[DD-r²SCANH with spin-orbit coupling] Na2SnGeI3Br3 [R3]: DD-r2SCANH minimum direct gap minus fundamental gap = 0.02 eV
[DD-r²SCANH with spin-orbit coupling] α-SrCN2: DD-r2SCANH minimum direct gap minus fundamental gap = 0.68 eV
[DD-r²SCANH] CaCo2O4 [P2_1/m]: DD-r2SCANH minimum direct gap minus fundamental gap = 0.06 eV
[DD-r²SCANH with spin-orbit coupling] ordered InAs0.25P0.75 [P-43m]: DD-r2SCANH minimum direct gap minus fundamental gap = 0.00 eV
[DD-r²SCANH] Co3AlO6 [R-3]: DD-r2SCANH minimum direct gap minus fundamental gap = 0.02 eV
[DD-r²SCANH with spin-orbit coupling] orthorhombic InVO4: DD-r2SCANH minimum direct gap minus fundamental gap = 0.00 eV
[DD-r²SCANH with spin-orbit coupling] LaNF [C2/m]: DD-r2SCANH minimum direct gap minus fundamental gap = 0.18 eV
[DD-r²SCANH with spin-orbit coupling] Bi2O3 [R-3c]: DD-r2SCANH minimum direct gap minus fundamental gap = 0.44 eV
[DD-r²SCANH with spin-orbit coupling] orthorhombic ε-Ga2O3: DD-r2SCANH minimum direct gap minus fundamental gap = 0.00 eV
[DD-r²SCANH with spin-orbit coupling] SrIn2P2 [P63/mmc]: DD-r2SCANH minimum direct gap minus fundamental gap = 0.00 eV
[DD-r²SCANH] BeAl2O4 [Fd-3m]: DD-r2SCANH minimum direct gap minus fundamental gap = 0.00 eV
[DD-r²SCANH with spin-orbit coupling] HgSnF6 [R-3]: DD-r2SCANH minimum direct gap minus fundamental gap = 0.00 eV